{"formula": "Mg3ZnN", "sg": "Pm-3m", "xc": "DFT (PBEsol)", "remark": "without LO-TO splitting", "highest optical phonon frequency at Γ [cm-1]": 505}
{"formula": "TiO2 (titanium(IV) oxide)", "sg": "Fd-3m", "experiment": "TiO2 (anatase, I41/amd): smallest direct gap = 3.5 eV", "xc": "DFT (PBEsol)", "calculated smallest direct gap [eV]": 1.829}
{"formula": "YScAg", "sg": "I4mm", "xc": "DFT (PBEsol)", "bulk modulus K [GPa]": 64}
{"formula": "L12 Ag3Au", "sg": "Pm-3m", "xc": "HSE06 hybrid DFT", "remark": "doubtful", "density of states within about 0.2 eV of the Fermi energy [states/eV per atom]": 0.270, "avg. Fermi velocity vF [10⁵ m/s]": 12.21}